When O_i near the SiO$_{2}$/4H-SiC interface on the polar c-plane faces (4.6 Å into the 4H-SiC from interface 1, the Si face, (0001), of 4H-SiC against SiO2, bonded to 1 C + 1 Si at charge 0, bonded to 3 Si at charge -2) is calculated with r²SCAN (remark: one site in one model; one charge is only metastable; a charge may be bound only by the small cell; the same calculation in HSE06 missed its lab check), the transition level above valence band of 4H-SiC (0/-1) is 2.98 eV.